Calculated properties

With r2SCAN, we obtain for monoclinic Au2CuLa (C2/c) a Cu–Au nearest-neighbor distance of 2.59 Å and a La–Au nearest-neighbor distance of 3.12 Å.
Calculations on tetragonal NiNb4P (P4/mcc) with r2SCAN yield a CIE 1976 lightness of 83, an a* value of -2, a b* value of 4 and a C* (CIELAB color) of 4.